When randomly distributed H interstitials in Al3Sc in Pm-3m, no. 221 (12.0 per 100 lattice sites, begun on the site that a DFT search chose) is calculated with PBEsol (remark: the interstitials may not be on their most stable site), the ΔE per interstitial when the relaxation is started instead from the site chosen by a machine-learned potential is 0.02 eV.
When a surface Ru atom (bonded to 9 Ru, and to C of the adsorbate; 0.2 Å above the adsorbate-free surface's top heavy atom; one of 2 alike) beside the adsorbed product of the step W(CO)6 → W(CO)5* + CO* on uncovered (0001) face of ruthenium (coverage 0.99 per nm²) is calculated with RPBE ΔSCF on r²SCAN+rVV10 geometries (remark: its lab check passed, but had no case like this; the product may have lower forms), the Ru 3d5/2 core-level binding energy (CLBE, Fermi-level reference, aligned to one measured peak) is 279.69 eV and the Ru 3d5/2 core-level shift with respect to the substrate line is -0.31 eV.